Computed values

monoclinic Nb2O12SSi2 (space group No. 9) was studied in r2SCAN (remark: signs depend on the cell's orientation), where its r11 (electronic contribution) equals -0.02 pm/V, its r23 (electronic contribution) equals 0.04 pm/V, its r42 (electronic contribution) equals 0.04 pm/V, its r33 (electronic contribution) equals 0.09 pm/V, its r13 (electronic contribution) equals 0.02 pm/V and its r31 (electronic contribution) equals -0.29 pm/V. monoclinic BiMnO5P (space group No. 14) was studied in r2SCAN+U, where its pressure derivative of the highest mode frequency equals 7.3 cm-1/GPa, its −d ln ω_max/d ln V equals 0.52, its minimum mode Grüneisen parameter for frequencies at or above 50 cm-1 equals -4.1 and its B equals 78 GPa. InMoF6 (space group R-3) was studied in r2SCAN+U, where its cell volume per atom equals 14 Å3/atom. Within PBEsol with spin–orbit coupling, Sc4HfN4 (space group R-3m) is found to have an rms Fermi velocity of 0.44 ×10⁶ m/s, a logarithmic average phonon frequency ω_log of 40 meV, a coupling-weighted RMS phonon energy of 47 meV, a λ⟨(ħω)²⟩ of 740 meV², a phonon energy at 50% of the integrated e-ph coupling strength λ of 40 meV and a ħω_max of 73 meV. Within r2SCAN, triclinic BLi3O8P2 (space group No. 2) is found to have a position of the strongest infrared absorption band of 892 cm-1, an infrared intensity IIR of the strongest IR-active phonon of 1844 km/mol, a summed IR intensity ΣI_IR of 9839 km/mol and a highest infrared-active longitudinal optical mode frequency of 1273 cm-1. Within r2SCAN, Y2Mo3O12 (space group Pba2) is found to have an average vibrational frequency of the yttrium atoms of 180 cm-1, an average vibrational frequency of the molybdenum atoms of 303 cm-1 and an average vibrational frequency of the oxygen atoms of 428 cm-1. Within r2SCAN, monoclinic Ca5MgS6 (space group No. 12) is found to have an ε(0) of 13. Within r2SCAN, Er2O2S (space group P-3m1) (at 600 K) is found to have a cubic anharmonicity of the forces at classical thermal amplitudes as a percentage of the harmonic term of 20, a % of heat-carrying phonon scattering from 4ph processes of 8 and a 100 × κC/(κP + κC) of 2.